Simulation summary

crystal & symmetry & system & method & E(ε) − E(0) [meV/atom] & σ$_{uniaxial}$ (tensile > 0) [GPa] \\
\hline
Al2 In2 N5 Y1 & Cm & +2% [010] uniaxial strain, lateral dimensions fixed & CHGNet 0.3.0+D3(BJ) (machine-learned potential) & 3.180 & 3.874 \\